crystal, space group, theory, remark, result
MnFeNb4O12, P21212, r2SCAN+U, -, maximum local magnetic moment 4.19 μ_B; spontaneous magnetization 0.00 T; energy of the lowest non-ferromagnetic order relative to the ferromagnetic state -1 meV per magnetic atom
Y5Te7, C2/m, r2SCAN+rVV10, -, shear elastic modulus 27 GPa; Young's modulus 69 GPa
monoclinic CaGa4O7, C2/c, a search for surface states (r2SCAN), may differ on a face or cut of like energy, calculated in-gap extent of unoccupied surface states below the bulk CBM 0.00 eV; calculated intrusion of filled surface bands into the bulk gap 0.46 eV; calculated energy range of the band gap covered by surface states 0.46 eV
tetragonal MoRu4Al3, I4/mmm, DFT-r2SCAN, -, shear elastic modulus 127 GPa; Young's modulus 325 GPa